Hg3BeTe4 (P-43m) by r²SCAN+rVV10 => formation energy per atom -0.21 eV per atom
BiMoO4 (Cmcm) by DFT (r2SCAN) => cutoff MFP giving half of the total lattice thermal conductivity at 300 K by the BTE with the r2SCAN meta-GGA 6.3 nm, four-phonon contribution to the total scattering rate of heat-carrying phonons at 300 K (BTE, r2SCAN) 16.7 %
LiSnN (P63mc) by Boltzmann equation in r²SCAN+rVV10 => relative coherence contribution to the lattice thermal conductivity at 300 K (BTE, r2SCAN) 1.88 %, ratio of maximum to minimum directional lattice thermal conductivity at 300 K from the Boltzmann transport equation with the r2SCAN functional 2.37, smallest principal value of the lattice thermal conductivity tensor at 300 K from the Boltzmann transport equation with r²SCAN 4.12 W/mK, average phonon linewidth-to-frequency ratio at 300 K from the Boltzmann transport equation with r2SCAN 5.35 %, lattice thermal conductivity (κxx + κyy + κzz)/3 at 300 K (r2SCAN, BTE) 7.88 W/mK, orientationally averaged lattice contribution to the thermal conductivity for a crystallite size of 20 nm at 300 K (vdW-corrected r2SCAN) 3.06 W/mK
Cd2Zn2TeSe3 (C2), (101) surface by r²SCAN+rVV10 => surface formation energy 0.47 J m⁻²